| Compound | Symmetry | System | observed | Theory | Remark | Result |
|---|---|---|---|---|---|---|
| inverse spinel iron(II,III) oxide | - | Si at the O position (Si_O), 12.5% Si-doped | - | HSE | - | net μ_spin per cell 18 μ_B; maximum spin magnetic moment on a single atom 4.076 μ_B |
| ZnAlPS | R3m | (11-20) surface, 9.6 Å film | - | LDA | - | CBM depth below vacuum 4.25 eV |
| Au5AgSb | P4/mmm | neutral Au-on-Ag antisite, 28-atom cell | - | HSE | - | density of states N(E) averaged over approximately EF ± 0.4 eV 0.304 states/eV per atom |
| trigonal Mo3S3Se2Te | P3m1 | neutral Te self-interstitial (Te_i), 36-atom supercell, elemental reference states | - | rVV10 | - | ΔEf 2.89 eV |
| rhombohedral Al2Ga4N5P | R3 | O at the N position (O_N) (site 3 of 3), 1 out of 10 | - | MS-B86bl | - | net μ_spin per cell 0.904 μ_B; maximum spin magnetic moment on a single atom 0.115 μ_B |
| hexagonal SnTaSe2 | P63/mmc | (11-20) surface, 5.1 Å slab | - | v2-sregTM | - | E_vac − EF 4.67 eV |
| monoclinic HgC4N2H4Br2 | C2/m | neutral vacant H site (Va_H), periodic cell with 26 atoms | - | HSE06+D3 | - | mean outward displacement of first-shell atoms from the defect site 0.017 Å; greatest distance moved by any host atom 0.105 Å |
| triclinic Hg2Cd2BeS5 | P1 | - | - | GW (G0W0 from PBEsol) | - | calculated band-gap energy 1.57 eV |
| triclinic Cd2Au3AgO8 | P-1 | - | - | MACE-MPA-0 (machine-learned potential) | - | transverse elastic wave velocity in the polycrystal 1.978 km/s; Debye temperature derived from elastic moduli 278.6 K |
| orthorhombic GaZr2Hf4Sb2 | Amm2 | - | - | BEEF-vdW | - | calculated band-gap energy 0.00 eV |
| tetragonal CoLa2MgC | P4/mmm | Fe at the Co position (Fe_Co), 1 out of 6 | - | HSE12s | - | density of states N(E) averaged over approximately EF ± 0.4 eV 0.536 states/eV per atom |
| tetragonal ThAsS | P4/nmm | (100) surface, 7.9 Å slab | - | MACE-MPA-0 (machine-learned potential) | - | surface energy γ 0.90 J m-2 |
| Ga6P2As3Sb | Cm | (010) surface, 12.0 Å film | - | r²SCAN | - | CBM depth below vacuum 3.86 eV |
| tetragonal Cu4Si | I4/m | - | - | GGA-PBEsol | - | density of states N(E) averaged over approximately EF ± 0.2 eV 0.266 states/eV per atom |
| rhombohedral RhCs3F6 | R-3 | Rb at the Cs position (Rb_Cs) (site 1 of 2), 1 out of 9 | - | WC | - | calculated largest eigenvalue gap in the neighborhood of the Fermi level 2.159 eV; calculated energy gap between occupied and unoccupied states 2.159 eV |
| orthorhombic Hf2ScCaN4 | Imma | - | - | MS0 | doubtful: it includes the strain energy of another functional's geometry | E_f -1.79 eV per atom |
| orthorhombic Ga4Ni3CoIr4Fe2Hf2 | Fmm2 | - | - | BEEF-vdW | - | calculated band-gap energy 0.00 eV |
| tetragonal AgZr5 | P4/mmm | neutral vacant Zr site (Va_Zr) (site 1 of 3), periodic cell with 24 atoms | - | r²SCAN | - | density of states N(E) averaged over approximately EF ± 0.4 eV 1.043 states/eV per atom |
| tetragonal Sn4AgPt3La2 | P-4m2 | neutral vacant Pt site (Va_Pt) (5-fold site), 30-atom supercell, elemental reference states | - | OFR2 | doubtful: it includes the strain energy of another functional's geometry | ΔEf 1.99 eV |
| Z phase (CrTaN) | - | (101) surface, 11.1 Å slab | - | GGA-PBEsol | - | E_vac − EF 4.64 eV |
| tetragonal americium oxychloride | P4/nmm | Br at the Cl position (Br_Cl), 1 out of 8 | - | HSE | - | net μ_spin per cell 48 μ_B; maximum spin magnetic moment on a single atom 5.973 μ_B |
| Co3RhPt2Al8 | Cm | - | - | HSE | - | E_f -0.70 eV per atom |
| hexagonal PtHfGe | P-62m | (10-10) surface, 5.8 Å slab | - | PET-OMat-S (machine-learned potential) | - | surface energy γ 1.82 J m-2 |
| GaAlAs2 | P3m1 | neutral Al vacancy (site 2 of 3), 48-atom cell | - | r²SCAN | doubtful: the moment doesn't fit the electron count, so bands are partly filled on this k-mesh | net μ_spin per cell 1.14 μ_B; maximum spin magnetic moment on a single atom 0.262 μ_B |
| orthorhombic Sn4OF6 | P212121 | (010) surface, 10.7 Å slab | - | LAK | - | ionization potential 5.79 eV |
| orthorhombic MoYN3 | Ama2 | (100) surface, 11.2 Å slab | - | r²SCAN | - | ionization potential 4.63 eV |
| triclinic Al2GaPSb2 | P1 | Se at the Sb position (Se_Sb) (site 2 of 4), 1 out of 8 | - | r²SCAN | doubtful | substitutional energy -0.40 eV |
| orthorhombic CuPt2Co2 | Imm2 | (010) surface, 3.6 Å slab | - | GAM | - | magnetization M 0.97 μ_B/atom |
| tetragonal HgCd4O5 | I4/m | - | - | GGA-PBEsol | - | average volume per atom 13.3 A^3/atom |
| rhombohedral cesium tribromide | R-3m | (11-20) surface, 9.6 Å slab | - | r2SCAN+D3(BJ)-ATM+SOC | - | ionization potential 6.30 eV |
| MgAl2O4 spinel | Fd-3m | - | bulk modulus = 196 GPa (spinel, from single-crystal elastic constants) | SG4 | - | bulk modulus K 192 GPa |
| trigonal Pd2LaBaP2 | P-3m1 | (11-20) surface, 10.5 Å slab | - | r²SCAN | - | E_vac − EF 3.40 eV |